Simulation summary

Within LAK on r2SCAN geometries, a Zn atom (bonded to 4 O; 3.16 Å from the defect) at interstitial H (charge +1; as a hydroxyl; nearest metals Zn at 2.4 Å, Zn at 2.4 Å, Zn at 2.5 Å, Zn at 2.7 Å and In at 2.7 Å) in a-InGaZnO (In:Ga:Zn = 1:1:4) (remark: such values missed their lab check; a learned potential made the glass) is found to have a ⁶⁷Zn quadrupole coupling constant (C_Q) of -25.6 MHz.